{"compound": "bare TiSi₂ (001) substrate (C54 phase)", "system": "surface Ti atom (bonded to 8 Si, and to I of the adsorbate; level with the adsorbate-free surface's top heavy atom; one of 4 alike) beside reacted SiI4 (split into Si (on Si and Ti) and 4 × I (on Ti)), adsorbed at an areal density of 0.64/nm²", "method": "r2SCAN+rVV10", "remark": "the thin slab distorts; the surface is metastable, as it has a lower form; other products may be lower", "shortest Ti–Si bond [angstrom]": 2.62, "longest Ti–Si bond length [angstrom]": 2.85, "d(Ti–I_ads) [angstrom]": 2.63}